DFT results

* amorphous SiO2 with a free OH coverage of 1.4 per nm², ligand transfer O* + BF3 → O-BF2* + F*, which hands F to a top Si atom (originally bonded to 4 O), 1.45 nm² slab cell: transition-state theory on HSE06-D3(BJ)//r²SCAN+rVV10 (remark: not checked against measurements; one patch of a glass that a learned potential made; the site is in a strained three-membered ring; the surface is metastable, as it has a lower form) log10 r (r in s⁻¹ per free site) from the gas phase at 1 Torr, 150 °C 2.2, log10 r (r in s⁻¹ per free site) from the gas phase at 1 Torr, 250 °C 2.0, log10 r (r in s⁻¹ per free site) from the gas phase at 1 Torr, 350 °C 1.8, log10 k (k in s⁻¹) at 150 °C, starting from the adsorbed state 8.4, log10 k (k in s⁻¹) at 250 °C, starting from the adsorbed state 9.1, log10 k (k in s⁻¹) at 350 °C, starting from the adsorbed state 9.6
* amorphous ternary oxide containing indium and gallium in a mole ratio of 1 to 1, O atom (bonded to 3 In and 1 Ga; 2.77 Å from the defect) at interstitial H (charge -1; as a hydroxyl; nearest metals Ga at 2.4 Å, In at 2.7 Å, In at 2.8 Å, Ga at 3.0 Å and Ga at 3.1 Å): r²SCAN (remark: not checked against measurements; a learned potential made the glass; it may ionize in a larger cell; metals trap two of the electrons, and in HSE06 such forms are almost never as stable as charge +1; without the cell's charged background, about 0.2 eV higher per unit of positive charge; with the core hole its sign may differ) initial-state O 1s core-level shift (CLS) from the mean O binding energy in the defect-free film -0.23 eV, O 1s BE shift (initial state only, same atom, defective minus pristine) -0.03 eV
* reaction HI* → H* + I* on Mo(110) precovered with 2.3 acac per nm², 1.75 nm² cell, acac: acetylacetonate: harmonic transition-state theory on rev-vdW-DF2 (remark: this method missed its lab check on clean surfaces' barriers; the layer rearranges into a higher form than its reference, and a lower one may exist; the layer has a lower arrangement that the search missed; the saddle is mainly another motion than the bond's breaking) log10 of the reverse reaction rate per site in s⁻¹ at unit coverages and 300 °C -13.2
* clean TiN(100) surface, surface Ti atom (bonded to 5 N, and to C of the adsorbate; 0.1 Å above the adsorbate-free surface's top heavy atom; one of 2 alike) beside intact adsorbed C2H2, surface coverage 0.86 nm⁻²: r²SCAN on r²SCAN+rVV10 geometries atoms-in-molecules (AIM) charge on Ti in the ground state 1.91 e, QTAIM charge of Ti in the presence of the core hole, including the hole's charge 1.53 e